Computed values

HSE06 predicts that chalcopyrite CuGaTe2 in I-42d has a calculated band gap of 1.32 eV. Experiment gives it a band gap of 1.23 eV (chalcopyrite).
DD-r²SCANH predicts that Bi4 S3 Sb2 in P$\bar{3}$m1 ((0001) plane strained biaxially by +1.5%) has a calculated band gap of 0.65 eV.
r2SCAN gives Be1 S5 Zn4 in I$\bar{4}$m2 ((001) plane strained biaxially by +2.4%) (remark: without LO-TO splitting) a highest zone-center phonon of 541 cm⁻¹.
PBEsol gives Br2 Ca1 F2 Sr1 in P$\bar{1}$ an electron effective mass of 0.39 electron masses.
rev-vdW-DF2 predicts that Ca2 Cl2 S1 in R$\bar{3}$m (remark: doubtful) has a lattice thermal conductivity along the c axis at 300 K of 1.276 W/(m K).
r²SCAN+D3(BJ) predicts that Se4 Sn3 Te2 in P3m1 (remark: without LO-TO splitting) has a highest zone-center phonon of 243 cm⁻¹.
HSE06 predicts that Cs1 H1 S1 in P2$_{1}$/m has a calculated band gap of 4.25 eV.
PBEsol predicts that MoCo8 in I4/mmm has a magnetic moment of 0.99 μB per atom.
HSE06 predicts that Mo3 O8 W1 in Pm$\bar{3}$m has a shear modulus (Hill average) of 178.3 GPa, a Young's modulus (Hill average) of 449.3 GPa, a largest spin moment on one atom of 1.423 μB, a Poisson's ratio (Hill average) of 0.260, a longitudinal speed of sound in a polycrystal of 8.065 km/s and a transverse speed of sound in a polycrystal of 4.593 km/s.
HSE06+D3(BJ) predicts that ScAlSb2S6 in R3m (remark: without LO-TO splitting) has a highest zone-center phonon of 398 cm⁻¹.
r2SCAN gives Cu4 Ti3 in I4/mmm a calculated band gap of 0.00 eV.
HSE06 predicts that Co1 Mn1 in Pm$\bar{3}$m (remark: doubtful; without LO-TO splitting) has a highest zone-center phonon of 249 cm⁻¹.